Calculations on a chlorine atom occupying a bromine lattice site (Cl_Br) (5-fold site) in Na2FeBr4 (sodium iron bromide) (Cmmm) (dopant: Cl, 6.25%) with r2SCAN+rVV10 yield a net spin magnetic moment per cell of 16 μ_B and a maximum local spin moment of 3.637 μ_B.

Calculations on a ruthenium atom occupying an iron lattice site (Ru_Fe) in LiFeAl2O6 (lithium iron aluminum oxide) (C2/m) (site fraction 1/5) with r2SCAN+rVV10 (remark: not the ground state) yield a net spin magnetic moment per cell of 15 μ_B and a maximum local spin moment of 2.566 μ_B.

Calculations on a tantalum atom occupying a titanium lattice site (Ta_Ti) in TiV2MoO6 (titanium vanadium molybdenum oxide) (R3) (site fraction 1/4) with N12 (remark: doubtful) yield a net spin magnetic moment per cell of 8.999 μ_B and a maximum local spin moment of 1.566 μ_B.

With hybrid DFT (HSE06), we obtain for a bromine atom occupying a sulfur lattice site (Br_S) (site 3 of 3) in a sheet of In2S3 (indium sulfide) (site fraction 1/12) (remark: doubtful) a net spin magnetic moment per cell of 0.000 μ_B and a maximum local spin moment of 0.000 μ_B.

Calculations on a neutral Ir vacancy (next to 11 Ir and 1 Mn) in MnIr8 (I4/mmm) (27-atom cell) with mBEEF (remark: doubtful) yield a net spin magnetic moment per cell of 6.149 μ_B.

Calculations on a titanium atom occupying a gallium lattice site (Ti_Ga) in GaS (gallium sulfide) (R-3m) (dopant: Ti, 7.14%) with optB86b-vdW yield a net spin magnetic moment per cell of 0.999 μ_B and a maximum local spin moment of 0.797 μ_B.

With DFT (r2SCAN), we obtain for Na substituting for Sn in rutile SnO2 (P42/mnm) (12.5% Na) a net spin magnetic moment per cell of 3 μ_B and a maximum local spin moment of 0.514 μ_B.

Calculations on a neutral zinc vacancy defect (Vac_Zn) in MgZnO2 (magnesium zinc oxide) (P63mc) (32-atom supercell) with DFT (r2SCAN) yield a net spin magnetic moment per cell of 2 μ_B and a maximum local spin moment of 0.488 μ_B.

Calculations on an antimony atom occupying a germanium lattice site (Sb_Ge) in KGeH3 (Pm) (site fraction 1/6) with DFT (r2SCAN) yield a net spin magnetic moment per cell of 1 μ_B and a maximum local spin moment of 0.109 μ_B.

With DFT-PBEsol, we obtain for an arsenic atom occupying a sulfur lattice site (As_S) in La3SO3 (R-3) (site fraction 1/4) a net spin magnetic moment per cell of 1 μ_B and a maximum local spin moment of 0.022 μ_B.

With HISS, we obtain for a chlorine atom occupying a selenium lattice site (Cl_Se) (next to 3 Cr and 1 Cu) in SnCuCr4Se8 (tin copper chromium selenide) (I-4m2) (site fraction 1/16) a net spin magnetic moment per cell of 24.87 μ_B and a maximum local spin moment of 3.303 μ_B.

Calculations on V substituting for Hf in HfAt4 (P-1) (1 in 6) with r2SCAN+D3(BJ)-ATM yield a net spin magnetic moment per cell of 1 μ_B and a maximum local spin moment of 1.770 μ_B.

Calculations on an erbium atom occupying a scandium lattice site (Er_Sc) in ScAl4N5 (scandium aluminum nitride) (I-4m2) (site fraction 1/5) with DFT (r2SCAN) yield a net spin magnetic moment per cell of 3 μ_B and a maximum local spin moment of 2.938 μ_B.

Calculations on a neutral Al-on-Te antisite in Al2SnTe (I-42d) (32-atom cell) with DFT-PBEsol (remark: doubtful) yield a net spin magnetic moment per cell of 0.028 μ_B and a maximum local spin moment of 0.001 μ_B.

Calculations on Er substituting for In in delafossite CuInO2 (R-3m) (1 in 7) with r2SCAN0 yield a net spin magnetic moment per cell of 3 μ_B and a maximum local spin moment of 2.979 μ_B.

With mBEEF, we obtain for a neutral arsenic vacancy defect (Vac_As) in Al3AsSb2 (I-4m2) (54-atom supercell) (remark: doubtful) a net spin magnetic moment per cell of 0.499 μ_B and a maximum local spin moment of 0.022 μ_B.

Calculations on C substituting for N in InGaAl2N4 (P-42c) (1 in 16) with DFT-PBEsol (remark: doubtful) yield a net spin magnetic moment per cell of 0.333 μ_B and a maximum local spin moment of 0.116 μ_B.

With rVV10, we obtain for a neutral sulfur vacancy defect (Vac_S) in Mo2SSe2Te (P-6m2) (36-atom supercell) (remark: doubtful) a net spin magnetic moment per cell of 0.241 μ_B and a maximum local spin moment of 0.057 μ_B.

With DFT (LDA), we obtain for a bismuth atom occupying a sulfur lattice site (Bi_S) in KMgCuS2 (potassium magnesium copper sulfide) (P-1) (site fraction 1/12) a net spin magnetic moment per cell of 1 μ_B and a maximum local spin moment of 0.413 μ_B.

With DFT (LDA), we obtain for an iridium atom occupying a cobalt lattice site (Ir_Co) in V-Co-Ga compound VCo2Ga (Fm-3m) (dopant: Ir, 25%) (remark: doubtful: the smearing may have much effect on the result) a net spin magnetic moment per cell of 3.516 μ_B and a maximum local spin moment of 1.031 μ_B.

With DFT (r2SCAN), we obtain for a neutral phosphorus vacancy defect (Vac_P) in sigma-Ni2P2O7 (44-atom supercell) (remark: not the ground state) a net spin magnetic moment per cell of 17 μ_B and a maximum local spin moment of 1.767 μ_B.

With DFT (r2SCAN), we obtain for a neutral Sc vacancy (site 2 of 4) in Sc4In3AlN8 (R3m) (48-atom cell) (remark: doubtful: the moment doesn't fit the electron count, so bands are partly filled on this k-mesh) a net spin magnetic moment per cell of 1.864 μ_B and a maximum local spin moment of 0.450 μ_B.

Calculations on a magnesium atom occupying a lithium lattice site (Mg_Li) (site 2 of 2) in Li2CaPbCl6 (lithium calcium lead chloride) (R3) (site fraction 1/8) with BLYP yield a net spin magnetic moment per cell of 1 μ_B and a maximum local spin moment of 0.653 μ_B.

With DFT-PBEsol, we obtain for calcium at a substitutional site (Ca_Co) in Co (Fm-3m) (site fraction 1/27) (remark: doubtful) a net spin magnetic moment per cell of 40.65 μ_B.